Computed values

At the r²SCAN level, SnCaS2 [Imma] shows a ΔE_f of -1.4 eV per atom.
According to GAM, ZrSrF6 [R-3] has a ΔE_f of -3.8 eV per atom.
According to HSE06, RhRuZrMg [P-42m] (remark: doubtful: it includes the strain energy of another functional's geometry) has a ΔE_f of -0.7 eV per atom.
According to WC, SrNi3O4 [Cmmm] (remark: doubtful: it includes the strain energy of another functional's geometry) has a ΔE_f of -1.3 eV per atom.
At the r2SCAN+rVV10 level, CSe2 [P42/mnm] shows a ΔE_f of 0.7 eV per atom.
According to PBEsol, Co2Si [P63/mmc] has a ΔE_f of -0.5 eV per atom. In the lab, Co2Si (Co2Si type, orthorhombic, Pnma) shows a formation enthalpy of -27.6 kcal/mol.
At the MACE-MPA-0 (machine-learned potential) level, W3Mo2Ru5 [P4/mmm] shows a ΔE_f of 0.1 eV per atom.
At the vdW-DF level, C8H21NO4Se [P-1] (remark: doubtful: it includes the strain energy of another functional's geometry) shows a ΔE_f of -0.3 eV per atom.
According to r²SCAN, Pb2AgAs3 [Cc] has a ΔE_f of 0.1 eV per atom.
At the mBEEF level, HfCu2Tl2Se4 [C2/m] (remark: doubtful: it includes the strain energy of another functional's geometry) shows a ΔE_f of -0.7 eV per atom.
At the HSE06 level, ScMo2AlIn3 [Cmmm] (Cmmm order with 25% unlike pairs) (remark: doubtful: it includes the strain energy of another functional's geometry) shows a ΔE_f of -0.1 eV per atom.
According to SevenNet-0 (machine-learned potential), RuAl2 [P4/mmm] has a ΔE_f of -0.6 eV per atom.
At the SevenNet-0 (machine-learned potential) level, AuNaKRbF6 [F-43m] shows a ΔE_f of -2.1 eV per atom.
According to PET-MAD-S 1.6 (machine-learned potential), Zn2CdMg2Te5 [I-4m2] has a ΔE_f of -0.8 eV per atom.
According to RPA@r2SCAN, Mo2VHfN2 [Amm2] (remark: doubtful: it includes the strain energy of another functional's geometry) has a ΔE_f of -0.6 eV per atom.
According to RPA@PBEsol, PtW3 [Pm-3n] (remark: doubtful: it includes the strain energy of another functional's geometry) has a ΔE_f of 0.0 eV per atom.
According to PBEsol, BiScS [P4/nmm] has a ΔE_f of -1.0 eV per atom.
According to TPSS, Sn4C3O [Cmmm] (remark: doubtful: it includes the strain energy of another functional's geometry) has a ΔE_f of 0.5 eV per atom.
At the LDA level, In2Se5 [Cc] (remark: doubtful: it includes the strain energy of another functional's geometry) shows a ΔE_f of -0.3 eV per atom.
According to OFR2, Lu2N [P6_3mc] (remark: doubtful: it includes the strain energy of another functional's geometry) has a ΔE_f of -1.3 eV per atom.
According to LDA, C10H6B2F4N4 [C2/m] (remark: doubtful: it includes the strain energy of another functional's geometry) has a ΔE_f of -0.6 eV per atom.
At the r²SCAN level, InNi6O8 [Fm-3m] shows a ΔE_f of -1.2 eV per atom.
At the PBEsol level, TiNiB [P-3m1] shows a ΔE_f of -0.5 eV per atom.
According to LDA, Ba4Fe [Pm-3m] (remark: doubtful: it includes the strain energy of another functional's geometry) has a ΔE_f of 0.5 eV per atom.
At the MACE-MPA-0 (machine-learned potential) level, Pt2LaSi2 [I4/mmm] shows a ΔE_f of -1.0 eV per atom.
At the r²SCAN level, SnBa2I6 [R-3m] (remark: doubtful: it includes the strain energy of another functional's geometry) shows a ΔE_f of -1.7 eV per atom.
According to r²SCAN, CoNi2Ga3 [P4/mmm] has a ΔE_f of -0.3 eV per atom.
At the LDA level, WAlInO6 [P-31c] (remark: doubtful: it includes the strain energy of another functional's geometry) shows a ΔE_f of -2.6 eV per atom.
According to HSE06, NiCo4RhPt2 [P4/mmm] (remark: doubtful: it includes the strain energy of another functional's geometry) has a ΔE_f of -0.3 eV per atom.
At the SOGGA11 level, ordered AlP0.625As0.375 [Amm2] (Amm2 configuration, 38% heteroatomic pairs) shows a ΔE_f of -0.7 eV per atom.
At the HSE06 level, Lu2Pb2O5 [P4/mmm] shows a ΔE_f of -2.2 eV per atom.
According to SevenNet-l3i5 (machine-learned potential), Al2Ga3N3P2 [Cm] has a ΔE_f of -0.5 eV per atom.